First-principles data

Formula & Symmetry & Case & Functional & Remark & Result \\
\hline
Ba5Ta4O15 & P-3m1 & Pb substituting for Ta (3-fold site), 1 in 4 & r²SCAN & - & net magnetic moment of the simulation cell (spin only) 1 μ_B; largest local spin magnetic moment μ_spin 0.341 μ_B \\
VMo2TaS8 & P3m1 & neutral S vacancy (site 6 of 8), 36-atom cell & HSE03 & doubtful & net magnetic moment of the simulation cell (spin only) 5.28 μ_B \\
PtNiLa2O6 & C2/m, #12 & Cr on the Ni site, on 1 of 4 sublattice sites & r²SCAN+rVV10 & not the ground state; doubtful: the moment doesn't fit the electron count, so bands are partly filled on this k-mesh & net magnetic moment of the simulation cell (spin only) 9.114 μ_B; largest local spin magnetic moment μ_spin 2.651 μ_B \\
Pd9NiSn2 & P4/mmm & Al substituting for Sn, 1 in 4 & GGA-PBEsol & doubtful: the cells may be in different spin or electronic states, so their differences needn't come from the stated change & net magnetic moment of the simulation cell (spin only) 0.025 μ_B \\
InSiTe3 & P-31m & Re substituting for Si, 16.7% Re & HSE & - & net magnetic moment of the simulation cell (spin only) 1 μ_B; largest local spin magnetic moment μ_spin 0.743 μ_B \\
monoclinic lanthanum tantalate & - & Sc on the Ta site, on 1 of 4 sublattice sites & GGA-PBEsol & - & net magnetic moment of the simulation cell (spin only) 2 μ_B; largest local spin magnetic moment μ_spin 0.449 μ_B \\
PtSn2S3Se3 & P3m1, #156 & P on the Se site (site 1 of 3), on 1 of 12 sublattice sites & GGA-PBEsol & - & net magnetic moment of the simulation cell (spin only) 0.999 μ_B; largest local spin magnetic moment μ_spin 0.319 μ_B \\
CrCoMgS4 & Imma, #74 & P on the S site (next to 2 Co, 1 Cr and 1 Mg), on 1 of 16 sublattice sites & r²SCAN & doubtful & net magnetic moment of the simulation cell (spin only) 11 μ_B \\